Compound, Symmetry, Case, Theory, Rh–Rh distance for the most elongated Rh–Rh neighbor pair under 0% shear strain [Å], Rh–Rh distance for the most elongated Rh–Rh neighbor pair under 1.4% shear strain [Å], Rh–Rh distance for the most elongated Rh–Rh neighbor pair under 3.5% shear strain [Å], Rh–Rh distance for the most elongated Rh–Rh neighbor pair under 7% shear strain [Å], Rh–Rh distance for the most elongated Rh–Rh neighbor pair under 10.5% shear strain [Å], Rh–Rh distance for the most elongated Rh–Rh neighbor pair under 14% shear strain [Å]
Rh, "Fm-3m, No. 225", fully relaxed (111)[-1-12] shear deformation, DFT (r2SCAN), 2.687, 2.696, 2.711, 2.739, 2.774, 2.814